First-principles data

crystal, system, method, remark, result
interstitial hydrogen in low-density amorphous InGaZnO₄ (5.24 g/cm³), "168-atom sample no. 1, Fermi level at the conduction band minimum, against ½H2", HSE06 (relaxed in HSE06), "a learned potential made the glass; the activation energy is too high, to judge by measurements", "formation plus migration energy for long-range diffusion, from the lowest-energy site, charge state +1 0.47 eV"
interstitial H in amorphous In-Zn oxide (In:Zn = 2:1), "168-atom sample no. 4, Fermi level at the conduction band minimum, against ½H2", DD-PBE0, "a learned potential made the glass; the activation energy is too high, to judge by measurements", "formation plus migration energy for long-range diffusion, from the lowest-energy site, charge state +1 0.03 eV"
hydrogen interstitial defect in amorphous In-Ga-Zn oxide of metal composition In:Ga:Zn = 1:1:2, "mean over samples, Fermi level at the conduction band minimum, against ½H2", HSE06 (relaxed in HSE06), "a learned potential made the glass; the activation energy is too high, to judge by measurements", "formation plus migration energy for long-range diffusion, from the lowest-energy site, charge state +1 0.31 eV"
oxygen vacancy in amorphous In–Ga–O (In:Ga = 1:1), "mean over samples, Fermi level at the conduction band minimum, against ½O2", HSE06 hybrid DFT, a learned potential made the glass; not checked against measurements, "formation plus migration energy for long-range diffusion, from the lowest-energy site, charge state +2 3.36 eV"
interstitial hydrogen in amorphous gallium zinc oxide (Ga:Zn = 5:1), "174-atom sample no. 5, Fermi level at the conduction band minimum, against ½H2", HSE06 (relaxed in HSE06), "a learned potential made the glass; the activation energy is too high, to judge by measurements", "formation plus migration energy for long-range diffusion, from the lowest-energy site, charge state +1 1.02 eV"
hydrogen interstitial defect in amorphous In-Ga-Zn oxide of metal composition In:Ga:Zn = 4:2:3, "168-atom sample no. 3, Fermi level at the conduction band minimum, against ½H2", r2SCAN meta-GGA, "a learned potential made the glass; the activation energy is too high, to judge by measurements; corrected for the glass's own relaxation", "formation plus migration energy for long-range diffusion, from the lowest-energy site, charge state +1 -0.11 eV"
V_O in amorphous In-Ga-Zn-O (In:Ga:Zn = 1:2:1 at. ratio), "mean over samples, Fermi level at the conduction band minimum, against ½O2", HSE06 (relaxed in HSE06), a learned potential made the glass; not checked against measurements, "formation plus migration energy for long-range diffusion, from the lowest-energy site, charge state +2 4.02 eV"
hydrogen interstitial defect in amorphous In-Ga-Zn oxide of metal composition In:Ga:Zn = 2:3:1, "174-atom sample no. 7, Fermi level at the conduction band minimum, against ½H2", HSE06 (relaxed in HSE06), "a learned potential made the glass; the activation energy is too high, to judge by measurements", "formation plus migration energy for long-range diffusion, from the lowest-energy site, charge state +1 0.41 eV"
interstitial H in amorphous In-Zn oxide (In:Zn = 1:2), "156-atom sample no. 5, Fermi level at the conduction band minimum, against ½H2", r2SCAN meta-GGA, "a learned potential made the glass; the activation energy is too high, to judge by measurements", "formation plus migration energy for long-range diffusion, from the lowest-energy site, charge state +1 -0.11 eV"
V_O in amorphous In-Ga-Zn-O (In:Ga:Zn = 2:1:3 at. ratio), "162-atom sample no. 3, Fermi level at the conduction band minimum, against ½O2", DD-PBE0, a learned potential made the glass; not checked against measurements; a lower path may be missing, "formation plus migration energy for long-range diffusion, from the lowest-energy site, charge state +2 3.52 eV"
oxygen vacancy in amorphous Ga–Zn–O (Ga:Zn = 1:5), "mean over samples, Fermi level at the conduction band minimum, against ½O2", r2SCAN meta-GGA, a learned potential made the glass; not checked against measurements, "formation plus migration energy for long-range diffusion, from the lowest-energy site, charge state +2 3.93 eV"
interstitial H in non-crystalline In₂O₃, "180-atom sample no. 4, Fermi level at the conduction band minimum, against ½H2", DD-PBE0, "a learned potential made the glass; the activation energy is too high, to judge by measurements", "formation plus migration energy for long-range diffusion, from the lowest-energy site, charge state +1 -0.07 eV"
V_O in amorphous In-Ga-Zn-O (In:Ga:Zn = 1:3:2 at. ratio), "168-atom sample no. 1, Fermi level at the conduction band minimum, against ½O2", HSE06 hybrid DFT, a learned potential made the glass; not checked against measurements; corrected for the glass's own relaxation, "formation plus migration energy for long-range diffusion, from the lowest-energy site, charge state +2 4.31 eV"
V_O in amorphous In-Ga-Zn-O (In:Ga:Zn = 3:2:1 at. ratio), "mean over samples, Fermi level at the conduction band minimum, against ½O2", DD-PBE0, a learned potential made the glass; not checked against measurements, "formation plus migration energy for long-range diffusion, from the lowest-energy site, charge state +2 4.09 eV"
V_O in amorphous In-Ga-Zn-O (In:Ga:Zn = 4:1:1 at. ratio), "174-atom sample no. 1, Fermi level at the conduction band minimum, against ½O2", HSE06 hybrid DFT, a learned potential made the glass; not checked against measurements; the highest saddle's energy is only estimated, "formation plus migration energy for long-range diffusion, from the lowest-energy site, charge state +2 2.58 eV"
oxygen vacancy in amorphous In–Zn–O (In:Zn = 1:1), "162-atom sample no. 4, Fermi level at the conduction band minimum, against ½O2", HSE06 hybrid DFT, a learned potential made the glass; not checked against measurements; the highest saddle's energy is only estimated, "formation plus migration energy for long-range diffusion, from the lowest-energy site, charge state +2 2.76 eV"
oxygen vacancy in amorphous Ga–Zn–O (Ga:Zn = 2:1), "168-atom sample no. 6, Fermi level at the conduction band minimum, against ½O2", HSE06 hybrid DFT, a learned potential made the glass; not checked against measurements, "formation plus migration energy for long-range diffusion, from the lowest-energy site, charge state +2 5.14 eV"
oxygen vacancy in amorphous In–Ga–O (In:Ga = 1:5), "180-atom sample no. 6, Fermi level at the conduction band minimum, against ½O2", r2SCAN meta-GGA, a learned potential made the glass; not checked against measurements; corrected for the glass's own relaxation, "formation plus migration energy for long-range diffusion, from the lowest-energy site, charge state +2 4.40 eV"
an O vacancy in amorphous In-Zn oxide (In:Zn = 1:3), "153-atom sample no. 2, Fermi level at the conduction band minimum, against ½O2", DD-PBE0, a learned potential made the glass; not checked against measurements, "formation plus migration energy for long-range diffusion, from the lowest-energy site, charge state +2 3.75 eV"
V_O in amorphous In-Ga-Zn-O (In:Ga:Zn = 3:1:2 at. ratio), "168-atom sample no. 3, Fermi level at the conduction band minimum, against ½O2", r2SCAN meta-GGA, a learned potential made the glass; not checked against measurements; corrected for the glass's own relaxation, "formation plus migration energy for long-range diffusion, from the lowest-energy site, charge state +2 3.02 eV"
hydrogen interstitial defect in amorphous In-Ga-Zn oxide of metal composition In:Ga:Zn = 3:1:1, "168-atom sample no. 4, Fermi level at the conduction band minimum, against ½H2", r2SCAN meta-GGA, "a learned potential made the glass; the activation energy is too high, to judge by measurements", "formation plus migration energy for long-range diffusion, from the lowest-energy site, charge state +1 -0.24 eV"
an O vacancy in amorphous In-Ga-Zn oxide (In:Ga:Zn = 2:1:1), "171-atom sample no. 4, Fermi level at the conduction band minimum, against ½O2", r2SCAN meta-GGA, a learned potential made the glass; not checked against measurements; corrected for the glass's own relaxation, "formation plus migration energy for long-range diffusion, from the lowest-energy site, charge state +2 2.68 eV"
interstitial hydrogen in amorphous indium gallium oxide (In:Ga = 3:1), "180-atom sample no. 2, Fermi level at the conduction band minimum, against ½H2", r2SCAN meta-GGA, "a learned potential made the glass; the activation energy is too high, to judge by measurements", "formation plus migration energy for long-range diffusion, from the lowest-energy site, charge state +1 -0.23 eV"
an O vacancy in amorphous In-Zn oxide (In:Zn = 1:5), "mean over samples, Fermi level at the conduction band minimum, against ½O2", HSE06 (relaxed in HSE06), a learned potential made the glass; not checked against measurements, "formation plus migration energy for long-range diffusion, from the lowest-energy site, charge state +2 3.19 eV"
hydrogen interstitial defect in amorphous In-Ga-Zn oxide of metal composition In:Ga:Zn = 1:1:4, "156-atom sample no. 6, Fermi level at the conduction band minimum, against ½H2", r2SCAN meta-GGA, "a learned potential made the glass; the activation energy is too high, to judge by measurements", "formation plus migration energy for long-range diffusion, from the lowest-energy site, charge state +1 0.01 eV"
interstitial H in amorphous Ga-Zn oxide (Ga:Zn = 1:1), "162-atom sample no. 3, Fermi level at the conduction band minimum, against ½H2", HISS, "a learned potential made the glass; the activation energy is too high, to judge by measurements", "formation plus migration energy for long-range diffusion, from the lowest-energy site, charge state +1 1.29 eV"
V_O in amorphous In-Ga-Zn-O (In:Ga:Zn = 10:1:1 at. ratio), "177-atom sample no. 7, Fermi level at the conduction band minimum, against ½O2", HSE06 (relaxed in HSE06), a learned potential made the glass; not checked against measurements; the highest saddle's energy is only estimated; corrected for the glass's own relaxation, "formation plus migration energy for long-range diffusion, from the lowest-energy site, charge state +2 2.56 eV"
oxygen vacancy in amorphous In–Ga–O (In:Ga = 2:1), "180-atom sample no. 7, Fermi level at the conduction band minimum, against ½O2", HSE06 (relaxed in HSE06), a learned potential made the glass; not checked against measurements; corrected for the glass's own relaxation, "formation plus migration energy for long-range diffusion, from the lowest-energy site, charge state +2 2.77 eV"
an O vacancy in amorphous In-Ga-Zn oxide (In:Ga:Zn = 5:1:6), "162-atom sample no. 1, Fermi level at the conduction band minimum, against ½O2", HISS, a learned potential made the glass; not checked against measurements; the highest saddle's energy is only estimated, "formation plus migration energy for long-range diffusion, from the lowest-energy site, charge state +2 3.59 eV"